- KHgPuSe₃ in Cmcm: r2SCAN+rVV10 magnetic moment per atom 0.8 μB per atom
- ZrPt₅Al in P4/mmm: r2SCAN N(EF) 0.27 per eV per atom
- NbTe₄ (niobium tetratelluride) in P4/ncc: r2SCAN+rVV10 per-atom electron population of the occupied Nb(4d) states 4.3, DOS-weighted average of E − EF over occupied Nb 4d states -2.76 eV, per-atom electron population of the occupied Te(5s) states 1.9, DOS-weighted average of E − EF over occupied Te 5s states -11.58 eV, per-atom electron population of the occupied Te(5p) states 4.1, DOS-weighted average of E − EF over occupied Te 5p states -3.29 eV
- Sr₂CuRuO₆ in I4/m: r2SCAN+U magnetic moment per atom 0.1 μB per atom
- ZnSO₄ (zinc sulphate) in Pmn2₁: r2SCAN formation energy relative to the convex hull 29 meV/atom, atomization energy per atom 4.17 eV per atom, D_calc 4.18 g/cm^3; vs measured: ZnSO4 (Pnma): cohesive energy = 2389 kJ/mol, or 4.1267 eV per atom (atomisation enthalpy at 298 K), density = 3.8 g/cm³
- Sr₄Cu₂Fe₃O₈Se₂ in I4/mmm: r2SCAN modulus of elasticity in shear 48.4 GPa, elastic modulus (E) 122 GPa, Poisson coefficient 0.26, D_calc 5.62 g/cm^3, bulk modulus under hydrostatic loading 82.0 GPa, AU 0.66
- Ba₂NiPt₆Si in R-3m: r2SCAN nearest-neighbour Pt–Si distance 2.44 Å, nearest-neighbour Ni–Pt distance 2.47 Å, nearest-neighbour Ba–Ni distance 2.99 Å
- Rb₂NpPuO₆ in Fm-3m: HSE06 calculated VBM–CBM gap 2.8 eV
- Ta₂BC in Cmcm: r2SCAN small-sphere absorption in water over the 400–700 nm range 11 μm²/μm³, small-sphere absorption in water over the 700–1350 nm range 7.7 μm²/μm³
- BaAuBi₃ in Pmn2₁: r2SCAN+rVV10 mean atoms-in-molecules (AIM) basin volume for Ba 28.4 Å3, mean atoms-in-molecules (AIM) basin volume for Au 29.0 Å3, mean atoms-in-molecules (AIM) basin volume for Bi 34.7 Å3
- SrSb₂B₄O₁₂ in C2/c: r2SCAN heat of formation -2.3 eV per atom
- Sr₂SbH in P4/nmm: r2SCAN+rVV10 hole effective mass in the ab plane 0.64 m_e, c-axis hole effective mass 0.82 m_e
- Ba₁₃Mg₂ in P-1: r2SCAN C11 16.6 GPa, C12 5.0 GPa, C13 4.4 GPa, C22 16.4 GPa, C23 5.4 GPa, C33 16.9 GPa
- LaScMn₂Si₂C in Cm: r2SCAN magnetic polarization J 0.004 T, spin polarization at the Fermi level 8 %
- C₄H₂N₂O₂STl₂ in P2₁/c: r2SCAN+rVV10 per-atom electron population of the occupied Tl(6s) states 1.9, DOS-weighted average of E − E_VBM over occupied Tl 6s states -3.55 eV, per-atom electron population of the occupied Tl(6p) states 0.7, DOS-weighted average of E − E_VBM over occupied Tl 6p states -3.50 eV, per-atom electron population of the occupied C(2p) states 2.3, DOS-weighted average of E − E_VBM over occupied C 2p states -6.03 eV
- C₃₄H₂₂S₄ in C2/m: r2SCAN+rVV10 conduction-band density-of-states effective mass 3.5 m_e, conduction band effective density of states Nc at 300 K 1.7e+20 cm^-3, energy distance from the lowest conduction band to the next 0.45 eV, hole eff. mass 2.0 m_e, density-of-states mass md* for holes 2.3 m_e, NV (300 K) 8.8e+19 cm^-3
- Sc₃Zn₂Sn in Cmmm: r2SCAN N(EF) 0.56 per eV per atom
- Ba2CoSi2O7 in P-421m: r2SCAN+U shifted to the HSE06 gap direct absorption edge (α = 1 μm⁻¹) 4.80 eV, calculated absorption onset relative to the band gap 0.09 eV, direct absorption edge (α = 10 μm⁻¹) 6.50 eV, direct absorption coefficient at 589 nm 0.00 per μm, ideal solar cell efficiency for a 0.5 μm thick absorber with direct absorption only 0.0 %
- CaLa₂Sn in P4/mmm: r2SCAN La quadrupolar coupling magnitude 48.5 MHz, highest NQR transition frequency for La 10.3 MHz, principal component of the electric field gradient at the tin site -2.09 ×10²¹ V/m², η of the EFG at Sn 0.00
- ZrPt₄In in Cmcm: r2SCAN nearest-neighbour Pt–In distance 2.71 Å, closest Pt–Pt contact distance 2.77 Å, nearest-neighbour Zr–Pt distance 2.79 Å
- FeP₄ (iron tetraphosphide) in P2₁/c: r2SCAN per-atom electron population of the occupied Fe(3d) states 7.1, DOS-weighted average of E − E_VBM over occupied Fe 3d states -1.48 eV, per-atom electron population of the occupied P(3p) states 3.4, DOS-weighted average of E − E_VBM over occupied P 3p states -4.65 eV
- Tl₂U₂Se₅ in Cmce: r2SCAN+rVV10 calculated direct band gap 0.49 eV
- HfZr₂Sn₄Sb₂ in C2: HSE06 calculated VBM–CBM gap 0.0 eV
- FeSn₂(BO₃)₂ in C2/m: GW (G0W0 from r2SCAN) calculated VBM–CBM gap 1.2 eV